Simulation summary

According to r2SCAN+rVV10, AgCuCdSnSe4 (space group I-4) has a C16 of -0.1 GPa.
At the r2SCAN+rVV10 level, Y5GeTe4 (space group I4/m) shows a closest Y–Ge contact distance of 2.82 Å and a closest Y–Te contact distance of 3.06 Å.
According to r2SCAN meta-GGA, HfZrBi (space group #129) has a density of states at the Fermi energy including spin-orbit interaction of 0.69 per eV per atom.
According to r2SCAN meta-GGA, Mg₄NbPt₅ (space group #123) has an incompressibility of 152 GPa.